First-principles data

At the HSE06 hybrid DFT level, Ni4In2SnBi5 in P-42m shows a DOS within ~0.4 eV of E_F of 0.420 states/eV per atom and an enthalpy of mixing ΔH_mix from the P42/mcm end members Ni2InSn3 and Ni2InBi3 of 23.50 meV per atom.